First-principles data

| formula | space group | theory | remark | ΔHf [eV atom⁻¹] |
|---|---|---|---|---|
| B2NAs | No. 187 | rev-vdW-DF2 | - | 0.7 |
| CsCl-type CuZr | - | LAK | doubtful: it includes the strain energy of another functional's geometry | 0.0 |